Computed values

formula & system & functional & remark & result \\
\hline
B substituting for one Rh atom in the first layer of the Rh(111) surface & B relaxes off the site & BEEF-vdW on rescaled rev-vdW-DF2 geometries & the same calculation in rev-vdW-DF2 missed its lab check on pure metals & substitution energy (B taken from gaseous BH3 minus 3/2 H2, Rh returned to solid Rh) -0.47 eV; segregation energy (from the like site 4.3 Å deep, negative if this site is favored) -0.81 eV \\
C in place of one Al atom 2.7 Å below the Al-terminated γ-TiAl(110) surface & indices of the four-atom cell, C relaxes off the site & BEEF-vdW on rescaled rev-vdW-DF2 geometries & the same calculation in rev-vdW-DF2 missed its lab check on pure metals; metastable, as a structure with a displaced host atom lies over 1 eV lower & substitution energy (C taken from gaseous CH4 minus 2 H2, Al returned to solid Al) 3.16 eV; segregation energy (from the like site 5.5 Å deep, negative if this site is favored) -0.18 eV \\
substitutional B at the Ta site 4.2 Å below the Si-terminated TaSi$_{2}$(10-12) surface & B relaxes off the site & BEEF-vdW on rescaled rev-vdW-DF2 geometries & the same calculation in rev-vdW-DF2 missed its lab check on pure metals; metastable, as the impurity lies lower away from the site & substitution energy (B taken from gaseous BH3 minus 3/2 H2, Ta returned to solid Ta) 3.94 eV \\
Ru in place of one Si atom 2.1 Å below the Ru/Si-terminated CsCl-type RuSi(110) surface & - & r2SCAN+rVV10 on rescaled rev-vdW-DF2 geometries & the same calculation in rev-vdW-DF2 missed its lab check on pure metals & substitution energy (Ru taken from solid Ru, Si returned to solid Si) 2.78 eV; segregation energy (from the like site 4.2 Å deep, negative if this site is favored) -0.31 eV \\
P-doped Mo(100) (one substitutional dopant, site 4.6 Å below the surface) & - & rev-vdW-DF2 & this method missed its lab check on pure metals & substitution energy (P taken from gaseous PH3 minus 3/2 H2, Mo returned to solid Mo) 0.10 eV \\
substitutional Sn at the Ti site 1.3 Å below the Al-terminated Al$_{3}$Ti(110) surface & Sn relaxes off the site & r2SCAN+rVV10 on rescaled rev-vdW-DF2 geometries & the same calculation in rev-vdW-DF2 missed its lab check on pure metals & substitution energy (Sn taken from solid α-Sn, Ti returned to solid Ti) 1.95 eV; segregation energy (from the like site 4.0 Å deep, negative if this site is favored) -0.68 eV \\
Si-terminated (112) slab of tetragonal MoSi$_{2}$ with Mo substituted at one Si site 2.5 Å below the surface & - & rev-vdW-DF2 & this method missed its lab check on pure metals & substitution energy (Mo taken from solid Mo, Si returned to solid Si) 1.89 eV; segregation energy (from the like site 4.4 Å deep, negative if this site is favored) -0.34 eV \\
platinum incorporated substitutionally at one site in the highest atomic plane of the stepped ruthenium (10-15) surface & - & RPBE on rescaled rev-vdW-DF2 geometries & the same calculation in rev-vdW-DF2 missed its lab check on pure metals & substitution energy (Pt taken from solid Pt, Ru returned to solid Ru) -0.86 eV; segregation energy (from the like site 3.9 Å deep, negative if this site is favored) -0.85 eV \\
substitutional In at a lattice site 4.6 Å below the stepped Ir(211) surface & - & r2SCAN+rVV10 on rescaled rev-vdW-DF2 geometries & the same calculation in rev-vdW-DF2 missed its lab check on pure metals & substitution energy (In taken from gaseous InH3 minus 3/2 H2, Ir returned to solid Ir) -1.45 eV \\
Ag-doped Pd(111) (one substitutional dopant, site 2.3 Å below the surface) & - & r2SCAN+rVV10 on rescaled rev-vdW-DF2 geometries & the same calculation in rev-vdW-DF2 missed its lab check on pure metals & substitution energy (Ag taken from solid Ag, Pd returned to solid Pd) -0.13 eV; segregation energy (from the like site 4.5 Å deep, negative if this site is favored) -0.06 eV \\
substitutional Ag on the Ni site 0.7 Å below the Ni-terminated δ-Ni$_{2}$Si(100) surface & axes b < a < c, Ag relaxes off the site & RPBE on rescaled rev-vdW-DF2 geometries & the same calculation in rev-vdW-DF2 missed its lab check on pure metals; the clean slab may be magnetic & substitution energy (Ag taken from solid Ag, Ni returned to ferromagnetic solid Ni) 0.67 eV \\
F-doped W(100) (one substitutional dopant, site 4.6 Å below the surface) & F relaxes off the site & rev-vdW-DF2 & this method missed its lab check on pure metals & substitution energy (F taken from gaseous HF minus ½ H2, W returned to solid W) 4.95 eV \\
Al-terminated RuAl(100) slab with Cu substituted at one Al site 2.8 Å below the surface & - & RPBE on rescaled rev-vdW-DF2 geometries & the same calculation in rev-vdW-DF2 missed its lab check on pure metals & substitution energy (Cu taken from solid Cu, Al returned to solid Al) 2.07 eV; segregation energy (from the like site 5.8 Å deep, negative if this site is favored) -0.23 eV \\
Sc-terminated ScSi(010) slab with F substituted at one Sc site 4.8 Å below the surface & axes c < a < b, F relaxes off the site & RPBE on rescaled rev-vdW-DF2 geometries & the same calculation in rev-vdW-DF2 missed its lab check on pure metals & substitution energy (F taken from gaseous HF minus ½ H2, Sc returned to solid Sc) 2.58 eV \\
Al/Co-terminated (110) face of CoAl with one bromine atom substituted at a top-layer aluminum site & Br relaxes off the site & rev-vdW-DF2 & this method missed its lab check on pure metals & substitution energy (Br taken from gaseous HBr minus ½ H2, Al returned to solid Al) 0.98 eV; segregation energy (from the like site 4.1 Å deep, negative if this site is favored) -4.34 eV \\
substitutional W at the Zr site 4.6 Å below the Si-terminated ZrSi$_{2}$(021) surface & axes c < a < b & RPBE on rescaled rev-vdW-DF2 geometries & the same calculation in rev-vdW-DF2 missed its lab check on pure metals & substitution energy (W taken from solid W, Zr returned to solid Zr) 2.28 eV \\
platinum substituting for a single rhodium atom 0.8 Å beneath the silicon-terminated (011) surface of RhSi in the MnP structure & axes b < a < c & r2SCAN+rVV10 on rescaled rev-vdW-DF2 geometries & the same calculation in rev-vdW-DF2 missed its lab check on pure metals & substitution energy (Pt taken from solid Pt, Rh returned to solid Rh) -0.14 eV; segregation energy (from the like site 3.3 Å deep, negative if this site is favored) -0.25 eV \\
Al-terminated Al$_{3}$Ta(110) slab with Si substituted at one Al site 5.3 Å below the surface & - & rev-vdW-DF2 & this method missed its lab check on pure metals & substitution energy (Si taken from solid Si, Al returned to solid Al) 0.23 eV \\
Ag substituting for one Co atom at a depth of 3.0 Å in Co/Si-terminated CoSi(100) & - & RPBE on rescaled rev-vdW-DF2 geometries & the same calculation in rev-vdW-DF2 missed its lab check on pure metals; the clean slab may be magnetic & substitution energy (Ag taken from solid Ag, Co returned to ferromagnetic solid Co) 2.64 eV \\
Sb substituting for one Al atom at a depth of 2.1 Å in Al/Ni-terminated NiAl(110) & - & rev-vdW-DF2 & this method missed its lab check on pure metals & substitution energy (Sb taken from gaseous SbH3 minus 3/2 H2, Al returned to solid Al) 0.42 eV; segregation energy (from the like site 4.2 Å deep, negative if this site is favored) -0.21 eV \\
Al in place of one Si atom in the top plane of the Si/Ti-terminated C54-TiSi2(131) surface & axes a < b < c & rev-vdW-DF2 & this method missed its lab check on pure metals & substitution energy (Al taken from solid Al, Si returned to solid Si) 0.28 eV; segregation energy (from the like site 4.6 Å deep, negative if this site is favored) -0.12 eV \\
Mn in place of one Ta atom 2.2 Å below the Ta(110) surface & - & BEEF-vdW on rescaled rev-vdW-DF2 geometries & the same calculation in rev-vdW-DF2 missed its lab check on pure metals; a lower magnetic state may have been missed & substitution energy (Mn taken from a free Mn atom, Ta returned to solid Ta) -3.27 eV \\
Si-terminated (112) slab of tetragonal WSi$_{2}$ with Ta substituted at one Si site 2.5 Å below the surface & - & r2SCAN+rVV10 on rescaled rev-vdW-DF2 geometries & the same calculation in rev-vdW-DF2 missed its lab check on pure metals & substitution energy (Ta taken from solid Ta, Si returned to solid Si) 1.27 eV; segregation energy (from the like site 4.4 Å deep, negative if this site is favored) -0.36 eV \\
substitutional Ni at the Co site 0.7 Å below the Si-terminated CoSi$_{2}$(111) surface & - & rev-vdW-DF2 & this method missed its lab check on pure metals; the thin clean slab is slightly more stable with its upper planes slid & substitution energy (Ni taken from ferromagnetic solid Ni, Co returned to ferromagnetic solid Co) -0.13 eV; segregation energy (from the like site 3.8 Å deep, negative if this site is favored) -0.14 eV \\
Rh on Ti's site in amorphous Ti35Al15N50 & mean over sites & PBEsol on r2SCAN geometries & not checked against measurements; a learned potential made the glass & substitution energy (against bulk Rh and bulk Ti) 3.11 eV \\
P_Ta defect at a depth of 0.6 Å in N-terminated ε-TaN(10-11) & P relaxes off the site & rev-vdW-DF2 & this method missed its lab check on pure metals & substitution energy (P taken from gaseous PH3 minus 3/2 H2, Ta returned to solid Ta) 0.92 eV \\
Mo-doped Ti(0001) (one substitutional dopant, site 4.5 Å below the surface) & - & RPBE on rescaled rev-vdW-DF2 geometries & the same calculation in rev-vdW-DF2 missed its lab check on pure metals; magnetic, but relaxed without spin; run without spin, though it may be magnetic & substitution energy (Mo taken from solid Mo, Ti returned to solid Ti) 0.48 eV \\
Si-terminated IrSi(011) slab with In substituted at one Si site 4.5 Å below the surface & axes b < a < c & rev-vdW-DF2 & this method missed its lab check on pure metals; a whole plane shifted sideways, so it may depend on the slab's size & substitution energy (In taken from gaseous InH3 minus 3/2 H2, Si returned to solid Si) -0.09 eV \\
substitutional Mg at the Si site 0.3 Å below the Ni/Si-terminated NiSi(111) surface & axes b < a < c & BEEF-vdW on rescaled rev-vdW-DF2 geometries & the same calculation in rev-vdW-DF2 missed its lab check on pure metals & substitution energy (Mg taken from solid Mg, Si returned to solid Si) -0.16 eV; segregation energy (from the like site 4.9 Å deep, negative if this site is favored) -0.72 eV \\
Ag in place of one Nb atom 3.3 Å below the Si-terminated NbSi2(10-12) surface & - & RPBE on rescaled rev-vdW-DF2 geometries & the same calculation in rev-vdW-DF2 missed its lab check on pure metals & substitution energy (Ag taken from solid Ag, Nb returned to solid Nb) 3.23 eV; segregation energy (from the like site 4.1 Å deep, negative if this site is favored) -0.33 eV \\
Ti substituting for one Al atom in the first layer of the Al(111) surface & - & rev-vdW-DF2 & this method missed its lab check on pure metals & substitution energy (Ti taken from solid Ti, Al returned to solid Al) -0.63 eV; segregation energy (from the like site 4.7 Å deep, negative if this site is favored) 0.62 eV \\
substitutional Mg at the Ni site 0.7 Å below the Si-terminated NiSi$_{2}$(111) surface & Mg relaxes off the site & rev-vdW-DF2 & this method missed its lab check on pure metals & substitution energy (Mg taken from solid Mg, Ni returned to ferromagnetic solid Ni) 1.57 eV \\